formula	symmetry	theory	remark	magnetization M [μ_B/atom]
CsHoCdTe3	Cmcm	r²SCAN+rVV10	4f moments left out	0.00
MgMnSe2	P-4m2	r2SCAN	-	0.00